Calculated properties

With PBEsol ΔSCF on r2SCAN+rVV10 geometries, we obtain for an N atom (in C3H10N, which has no bond to the surface; bonded to 2 H and 2 C; donating 2 H bonds to O) of reacted HNEtMe (turned into C3H10N (with H from the slab, with no bond to the surface)) on amorphous SiO2 with 4.1 OH per nm² (coverage 0.69 per nm²) (remark: not checked against measurements; one small patch, and a learned potential made the glass; the surface is metastable, as it has a lower form; other products may be lower) a core-level N 1s binding-energy shift (relative to N bonded to H and 2 C in gaseous HNEtMe) of 2.06 eV.